Simulation summary

crystal & system & theory & remark & result \\
\hline
otherwise clean Si(001)-2×1 with rebonded SB steps & reaction SiH2Cl* → SiH2* + Cl* (decomposition of an adsorbed fragment; the group's Cl moves to a surface Si atom that is three or more bonds from its site, and its Si atom bonds to a surface Si atom that is bonded to its site) at two neighbouring rebonded atoms at a step's foot (Si-SiH2Cl and Si-Cl), 4.73 nm² cell & rev-vdW-DF2//r2SCAN+rVV10 & r2SCAN+rVV10 missed its lab check on barriers; a bare dimer is flat rather than buckled in some state; its electronic state is in doubt; the steps were kept buckled, though a level form with spins is lower in some methods & E$_a$ 0.94 eV; reverse activation energy 1.25 eV \\
bare Mo(110) & reaction C6H9* + H2O → hexyne + OH* at a full inhibitor layer of 3-hexyne (bound by hexyne → C6H9* + ½ H2; 3.3 per nm²), 1.54 nm² cell & RPBE//r2SCAN+rVV10 & r2SCAN+rVV10 missed its lab check on layers' densities and losses & E$_{TS}$ − E$_{IS}$, with the adsorbed state as initial state (IS) 0.56 eV; saddle-point energy relative to the isolated reactants 0.75 eV; ΔE$_{rxn}$ (separated reactants → adsorbed products) -0.30 eV; energy of the separated products relative to the separated reactants -0.73 eV; energy of desorption of the volatile product -0.42 eV \\
amorphous SiO$_2$ (4.1 OH/nm²) & etch step (*O)3Si(OH) + HF(g) + H2O(g) → (*O)2SiF(OH) + *OH + H2O(g) (HF breaking the Si-O back bond, with H2O as the proton's relay), at one SiO₄ unit with initial-state Si–O distances of 1.59, 1.61, 1.64 and 1.65 Å, lateral cell area 1.45 nm² & ωB97M-V//r2SCAN+rVV10 & r2SCAN+rVV10 missed its lab check on barriers; one patch of a glass that a learned potential made; one site of one small amorphous model; the surface is metastable, as it has a lower form & forward activation barrier starting from the adsorbed reactant 0.97 eV; ΔE$_{TS}$ (relative to the separated reactants) -0.31 eV; energy barrier of the back reaction from the adsorbed products 1.51 eV \\
clean α-Al$_2$O$_3$(0001) & etch step CF4(g) → CF2 (on 1 O) + 2 F (each on 1 Al) (CF4 breaking its C-F bond), surface area of 1.37 nm² per cell & r2SCAN+rVV10 & not checked against measurements & forward activation barrier starting from the adsorbed reactant 1.69 eV; ΔE$_{TS}$ (relative to the separated reactants) 1.23 eV; reverse activation energy 3.75 eV; overall activation energy, taken as the largest climb from any state to a later one 1.69 eV \\
clean Si(001)-(2×1) surface, ε$_{xx}$ = ε$_{yy}$ = +1.5% & reaction C (second layer) + Si (top layer) → C (top layer) + Si (second layer) (direct exchange between the top two layers; the two bonded atoms swap places directly, with no adatom or vacancy to help), A = 2.44 nm² per surface cell & rev-vdW-DF2//r2SCAN+rVV10 & not checked against measurements & E$_a$ from an intermediate 1.54 eV; reverse activation energy 1.98 eV; overall reaction barrier, maximum energy rise from any state to a subsequent state 1.54 eV \\
bare tungsten(110) & reaction C4H10N* → C4H9N + H* at a full inhibitor layer of butylamine (bound by BuNH2 → C4H10N* + ½ H2; 6.1 per nm²), A = 1.48 nm² per cell & rev-vdW-DF2//r2SCAN+rVV10 & r2SCAN+rVV10 missed its lab check on layers' densities and losses & E$_a$ 0.98 eV; ΔE$_{rxn}$ to the adsorbed products 0.43 eV; reaction energy with products at infinite separation 1.58 eV; energy of desorption of the volatile product 1.15 eV \\
OH-terminated amorphous HfO$_2$ (6.7 OH nm⁻²) & reaction Si(nBu)(OH)3 → C4H11O3Si* + H* (by O-H scission; Si(nBu)(OH)3 = butyltrihydroxysilane), A = 1.19 nm² per cell & HSE06-D3(BJ)//r2SCAN+rVV10 & r2SCAN+rVV10 missed its lab check on barriers; one patch of a glass that a learned potential made; other bonds change too & E$_{TS}$ − E$_{IS}$, with the adsorbed state as initial state (IS) 0.32 eV; saddle-point energy relative to the isolated reactants -1.69 eV \\
amorphous Ta$_2$O$_5$ with a surface OH concentration of 4.7 per nm² & reaction O-H* + AlMe2(OiPr) → O-AlMe(OiPr)* + CH4 (first ligand exchange), A = 1.27 nm² per surface cell & HSE06-D3(BJ)//r2SCAN+rVV10 & r2SCAN+rVV10 missed its lab check on barriers; one patch of a glass that a learned potential made; the saddle covers only part of the step & surface reaction barrier from the adsorbed reactant, E$_{act}$ 0.69 eV; energy of the transition state above the separated reactants -1.88 eV; reverse barrier height with respect to the products in their adsorbed state 1.88 eV \\
TiN(111), with a full layer of O in the places of the next N, and H on one O in three & reaction O-H* + HfCpCl3 → O-HfCl3* + CpH (HfCpCl3 = trichloro(cyclopentadienyl)hafnium), 0.93 nm² cell & RPBE//r2SCAN+rVV10 & r2SCAN+rVV10 missed its lab check on barriers & E$_{TS}$ − E$_{IS}$, with the adsorbed state as initial state (IS) 1.70 eV; saddle-point energy relative to the isolated reactants 1.77 eV \\
amorphous Si3N4 with 4.3 NH2 and 4.3 NH per nm², carrying the product of N-H* + Ru(C6H6)(chd) → N-Ru(C6H6)(chd·H)* & reaction Ru(C6H6)(chd·H)* + H2 → Ru(chd·H)(H2)* + C6H6 (with the co-reactant's H-H bond parted), 1.16 nm² cell & rev-vdW-DF2//r2SCAN+rVV10 & not checked against measurements; a lower path may exist; its edge-sharing tetrahedra may be unusually reactive; one patch of a glass that a learned potential made; the precursor's own reaction is doubtful; the slab has a lower form & E$_{TS}$ − E$_{IS}$, with the adsorbed state as initial state (IS) 0.49 eV; saddle-point energy relative to the isolated reactants 0.35 eV \\
otherwise clean silicon (001)-(2×1) surface & reaction F* + H* → HF(g) (recombinative desorption) at neighbouring atoms of two dimers in one row (Ge-F and Ge-H), A = 2.36 nm² per surface cell & rev-vdW-DF2//r2SCAN+rVV10 & r2SCAN+rVV10 missed its lab check on barriers; a state with two lone dangling bonds may have a lower, spin-polarized form & E$_a$ 1.19 eV; reverse barrier height with respect to the products in their adsorbed state 0.43 eV \\
bare Ru(0001) & reaction Hf(NMe2)4 → C8H23HfN4* + H* (by C-H scission; Hf(NMe2)4 = tetrakis(dimethylamido)hafnium) at a full inhibitor layer of CF3COOH (bound by CF3COOH → C2O2F3* + ½ H2; 6.3 per nm²), less one molecule per cell,, 1.57 nm² cell & r2SCAN+rVV10 & not checked against measurements; the adsorbed precursor is ionized, so this holds only at about one per cell & E$_{TS}$ − E$_{IS}$, with the adsorbed state as initial state (IS) 0.87 eV \\
H-passivated Ge(100)-(2×1), each dimer atom bonded to one H & reaction Ge-H* + BCl3 → Ge-BCl2* + HCl (ligand exchange on a hydrogen-ended surface), A = 1.28 nm² per surface cell & r2SCAN+rVV10 & not checked against measurements & surface reaction barrier from the adsorbed reactant, E$_{act}$ 1.35 eV; energy of the transition state above the separated reactants 1.05 eV; reverse barrier height with respect to the products in their adsorbed state 0.75 eV; energetic span of the reaction path, desorption included (largest rise from any state to a later one) 1.35 eV \\
NH$_2$/NH$_3$-terminated AlN(0001) (75%/25% of top-layer Al sites) after N-H* + MoO$_2$Cl$_2$ → N-MoO$_2$Cl* + HCl & reaction MoO2Cl* + H2 → MoHO2* + HCl, A = 1.00 nm² per cell & ωB97M-V//r2SCAN+rVV10 & not checked against measurements; the polar slab has an unscreened field; the precursor's own reaction is doubtful; the reference surface relaxed to a lower form & E$_{TS}$ − E$_{IS}$, with the adsorbed state as initial state (IS) 1.79 eV; saddle-point energy relative to the isolated reactants 1.68 eV; energy of the separated products relative to the separated reactants 1.60 eV; net reaction energy with reactants and products at infinite separation and the surface annealed 1.36 eV \\
bare C54 TiSi$_2$(001) surface & reaction Hf(NEtMe)4 → C12H31HfN4* + H* (by C-H scission, with further changes of bonds; Hf(NEtMe)4 = tetrakis(ethylmethylamido)hafnium), A = 1.57 nm² per cell & r2SCAN+rVV10 & this method missed its lab check on barriers; includes a rearrangement of the surface; other bonds change too; the slab has a lower form & E$_{TS}$ − E$_{IS}$, with the adsorbed state as initial state (IS) 1.17 eV \\
H-covered GaN(0001) & reaction CH3(g) + H* → CH4(g) (abstraction by a radical) at a surface Ga atom, H on three top atoms in four, 1.05 nm² cell & RPBE//r2SCAN+rVV10 & r2SCAN+rVV10 missed its lab check on barriers & surface reaction barrier from the adsorbed reactant, E$_{act}$ 0.72 eV; energy of the transition state above the separated reactants 0.36 eV; reverse barrier height with respect to the products in their adsorbed state 1.50 eV \\